Crystal, Symmetry, Case, Functional, Remark, Mean clamped-ion dielectric constant, "n_avg (long-wavelength limit, mean over directions)"
Ag2ZnSiS4, Pmn21, +1% biaxial strain in the (001) plane, DFT-PBEsol, doubtful, 6.773, 2.603
SrAgO₂, C2/m, uniaxial strain ε = +2.4% along [001], DFT-PBEsol, doubtful, 10.66, 3.266